Simulation summary

CuGe2SrZn(1 0 0) surface (P4/nmm), 8.6 Å thick layer | HSE03 (remark: doubtful: it includes the strain energy of another functional's geometry) | E_surf: 0.81 J m⁻²
Al3In2PdY3(10-10) surface (P-62m), 18.5 Å thick layer | r2SCAN+SOC (remark: doubtful: it includes the strain energy of another functional's geometry) | E_surf: 1.22 J m⁻²
Co4Fe5(1 0 0) surface (I4/mmm), 8.4 Å thick layer | DFT (PBEsol) | E_surf: 2.93 J m⁻²
InP(0 0 1) surface (P42/mnm), 14.6 Å thick layer | WC (remark: doubtful: it includes the strain energy of another functional's geometry) | E_surf: 0.69 J m⁻²; vs expt.: InP (F-43m): surface energy = 0.86 J/m² ((110) face, fracture surface energy)
CaCu2GeS4(1 0 0) surface (I-42m), 14.5 Å thick layer | r2SCAN+rVV10 | E_surf: 0.82 J m⁻²
Ba2Ir3O8(1 1 0) surface (C2/m), 5.6 Å thick layer | hybrid DFT (HSE06) (remark: doubtful: it includes the strain energy of another functional's geometry) | E_surf: 0.72 J m⁻²
Cs2NaO4V(0 1 0) surface (P21/m), 6.1 Å thick layer | DFT (PBEsol) | E_surf: 0.27 J m⁻²
Ga3Nb4Ta(1 0 1) surface (I4/mcm), 6.8 Å thick layer | hybrid DFT (HSE06) (remark: doubtful: it includes the strain energy of another functional's geometry) | E_surf: 2.35 J m⁻²
Ge2PtRh(1 0 0) surface (Pmn21), 9.1 Å thick layer | DFT (r2SCAN) | E_surf: 1.64 J m⁻²
CCaNNi(1 0 0) surface (P4/nmm), 6.8 Å thick layer | DFT (r2SCAN) | E_surf: 1.53 J m⁻²
AuBaBiSe3(0 1 0) surface (P21/m), 8.5 Å thick layer | DFT (PBEsol) (remark: doubtful: the cells may differ in a second way, such as a distortion that only some of them made, so their differences needn't come from the stated change) | E_surf: 0.35 J m⁻²
As2CuY2(11-20) surface (P63/mmc), 4.1 Å thick layer | DFT (PBEsol) | E_surf: 1.34 J m⁻²
Ni2V3(1 0 1) surface (I4/mmm), 9.9 Å thick layer | MACE-MPA-0 (machine-learned potential) | E_surf: 2.69 J m⁻²
MnSe4SiTl2(1 0 0) surface (I-42m), 7.9 Å thick layer | PET-OMat-S (machine-learned potential) (remark: not the ground state) | E_surf: 0.11 J m⁻²
Ag2BeS4Sn(1 0 0) surface (I-42m), 5.2 Å thick layer | hybrid DFT (HSE06) | E_surf: 0.62 J m⁻²
ordered Sc0.4In0.6N(11-20) surface (R3m), 5.2 Å thick layer | PET-OMAD-S (machine-learned potential) | E_surf: 1.51 J m⁻²
NaBeP (P4/nmm), (100) surface, 5.6 Å film | DFT (r2SCAN) | E_surf: 0.67 J m⁻²
InLi2Ni(1 1 0) surface (F-43m), 4.3 Å thick layer | DFT (PBEsol) | E_surf: 0.89 J m⁻²
ordered Mg0.8Zn0.2Y(1 0 1) surface (P4/mmm), 10.8 Å thick layer | DFT (PBEsol) | E_surf: 1.14 J m⁻²
BaCaCuO3(1 0 0) surface (C2/m), 18.6 Å thick layer | SevenNet-l3i5 (machine-learned potential) | E_surf: 0.48 J m⁻²
ordered Ba0.5Sr0.5PdP(11-20) surface (P-3m1), 8.3 Å thick layer | MACE-MPA-0 (machine-learned potential) | E_surf: 0.89 J m⁻²
HgS(0 0 1) surface (P42/mnm), 12.5 Å thick layer | hybrid DFT (HSE06) (remark: doubtful: it includes the strain energy of another functional's geometry) | E_surf: 0.25 J m⁻²
O2Si(0 0 1) surface (P21/c), 4.1 Å thick layer | Tersoff (force field) | E_surf: 1.84 J m⁻²; vs expt.: O2Si (amorphous): mean surface energy = 0.259 J/m² (296 K, surface enthalpy, dried precipitated silica gel, heat of solution calorimetry)
Au8Ga2Mg(0 0 1) surface (C2/m), 12.4 Å thick layer | DFT (PBEsol) | E_surf: 0.96 J m⁻²